DFT results

Formula	System	Method	Remark	H–C distance between the reacting atoms in the transition state [angstrom]	Ru–O distance between the reacting atoms in the transition state [angstrom]	Transition-state O···H separation, minimum of 3 reacting pairs [angstrom]	Longest reacting O–H bond distance in the transition-state structure, of 3 [angstrom]	Ru–C distance between the reacting atoms in the transition state [angstrom]
a-SiO2 with a surface OH coverage of 4.1 per nm²	reaction O-H* + Ru(chd)(CO)3 → O-Ru(CO)3(chd·H)* (Ru(chd)(CO)3 = tricarbonyl(1,3-cyclohexadiene)ruthenium) at a full inhibitor layer of trimethoxy(propyl)silane (bound by Si(nPr)(OMe)3 + H* → SiC5H13O2* + CH4O; 2.8 per nm²), less one molecule per cell,, supercell area of 1.45 nm²	r2SCAN+rVV10	one patch of a glass that a learned potential made; the slab has a lower form	1.11	2.87	1.03	2.46	2.69